Simulation summary

crystal & symmetry & theory & computed excess of the least direct gap over the band gap by DD-RSH-CAM [eV] \\
\hline
PtPbTeO$_{6}$ & P-31c & DD-RSH-CAM with spin-orbit coupling & 0.13 \\